* AsSb$_{3}$ in R$\bar{3}$m: DFT-r2SCAN (remark: doubtful: it includes the strain energy of another functional's geometry) ΔH$_{mix}$ from the R$\bar{3}$m end members Sb and As 13.80 meV/atom